compound, space group, system, functional, result
TaNbRe2, Fm-3m, -, r²SCAN, density 16.55 g/cm³; energy above competing phases 1 meV/atom; cohesive energy 7.80 eV/atom; states at Fermi level 0.23 per eV per atom
CuTaS2, R3m, -, r²SCAN, density 7.90 g/cm³; cohesive energy 5.34 eV/atom; states at Fermi level 0.019 per eV per atom
Ca16Zr6TiSn9N32, C2/m, -, r²SCAN, density 5.46 g/cm³; energy above competing phases 41 meV/atom; cohesive energy 5.04 eV/atom
V3ZnB8, P6/mmm, -, r²SCAN, density 5.15 g/cm³; cohesive energy 5.90 eV/atom; states at Fermi level 0.312 per eV per atom
SrAu2O4, I4_1/a, -, r²SCAN, density 9.21 g/cm³; energy above competing phases -219 meV/atom; cohesive energy 4.07 eV/atom
GaAlN2, Pmc2_1, -, r²SCAN+rVV10, density 4.78 g/cm³; energy above competing phases 3 meV/atom; cohesive energy 5.28 eV/atom
NbMo2Ga, F-43m, NM calculation, r²SCAN, density 9.24 g/cm³; cohesive energy 5.10 eV/atom; states at Fermi level 1.089 per eV per atom
Mg4Zr13O30, P-1, -, r²SCAN, density 5.37 g/cm³; energy above competing phases 59 meV/atom; cohesive energy 7.07 eV/atom